DFT results

AlB3N2P2 in P3m1 by rev-vdW-DF2 (remark: doubtful: the gap is so narrow that the bands may be crossed or inverted) → calculated band gap 0.08 eV